Simulation summary

At the r2SCAN meta-GGA level, MnPtPd2 [P4/mmm] shows a N(E) within ~0.2 eV of EF of 0.714 states/eV per atom, a Fermi velocity averaged over the Fermi surface of 4.675 10⁵ m/s, a spin polarization P close to the Fermi level of -19.88 % and a largest single-site spin moment (m_max) of 4.162 Bohr magnetons.
At the WC level, ordered Sc3Hf0.5Zr0.5O [No. 8] shows a N(E) within ~0.2 eV of EF of 1.152 states/eV per atom.
According to WC, CrTi2HfN4 [No. 65] has a N(E) within ~0.2 eV of EF of 0.407 states/eV per atom, a spin polarization P close to the Fermi level of -15.20 % and a largest single-site spin moment (m_max) of 1.436 Bohr magnetons.
According to r2SCAN meta-GGA, Y3Pt2AuIn3 [No. 189] has a N(E) within ~0.2 eV of EF of 0.485 states/eV per atom.
At the vdW-DF level, Ca2AlO4 [No. 139] shows a N(E) within ~0.2 eV of EF of 0.921 states/eV per atom.
According to rMS-RPBEl, ordered Sn0.75Ge0.25 [No. 122] has a N(E) within ~0.2 eV of EF of 0.505 states/eV per atom.
According to r2SCAN meta-GGA, MnCoPd2Ni2 [No. 10] (+0.75% [010] uniaxial strain) has a N(E) within ~0.2 eV of EF of 0.661 states/eV per atom, a spin polarization P close to the Fermi level of -54.85 %, a largest single-site spin moment (m_max) of 3.729 Bohr magnetons, a strain energy of 0.332 meV per atom and a uniaxial stress (tension positive) of 0.928 GPa.
According to r2SCAN+rVV10, SrNi2Sn2 [No. 139] has a N(E) within ~0.2 eV of EF of 0.614 states/eV per atom.
At the DFT (PBEsol) level, TaNiGa [No. 63] shows a N(E) within ~0.2 eV of EF of 0.430 states/eV per atom and a relative energy vs. the F-43m polymorph of 40.28 meV per atom.
According to TPSS, FeAlSi2 [Cmcm] (+1.5% uniaxial strain along [001]) has a N(E) within ~0.2 eV of EF of 0.354 states/eV per atom.
According to r2SCAN meta-GGA, Hf2MnCo3 [No. 166] (-1% (0001) biaxial strain) has a N(E) within ~0.2 eV of EF of 0.634 states/eV per atom, a spin polarization P close to the Fermi level of -25.33 % and a largest single-site spin moment (m_max) of 2.815 Bohr magnetons.
According to LDA+SOC, NbNi2 [No. 227] (+1.6% (001) biaxial strain) has a N(E) within ~0.2 eV of EF of 1.689 states/eV per atom.
At the DFT (PBEsol) level, TaWC2 [No. 44] (with the lattice vectors of TaWN2) shows a N(E) within ~0.2 eV of EF of 0.580 states/eV per atom, a shear modulus (VRH average) of 236.6 GPa, a Hill Young's modulus EH of 597.3 GPa, a Hill-averaged Poisson ratio of 0.262, a polycrystalline longitudinal sound velocity of 6.853 km/s and a vt (polycrystal) of 3.891 km/s.
According to r2SCAN meta-GGA, Ta9Ir [No. 12] (-1% [010] uniaxial strain) has a N(E) within ~0.2 eV of EF of 0.861 states/eV per atom, a strain energy of 1.025 meV per atom and a uniaxial stress (tension positive) of -1.859 GPa.
According to r2SCAN meta-GGA, A15 Cr3Pt [Pm-3n] (+1.5% biaxial strain in the (111) plane) has a N(E) within ~0.2 eV of EF of 1.434 states/eV per atom, a strain energy of 4.392 meV per atom and a direction-averaged in-plane stress σip (positive for tension) of 3.859 GPa.
According to v2-sregTM, L12 Pt3Al (-2% (111) biaxial strain) has a N(E) within ~0.2 eV of EF of 0.645 states/eV per atom and a Fermi velocity averaged over the Fermi surface of 3.901 10⁵ m/s.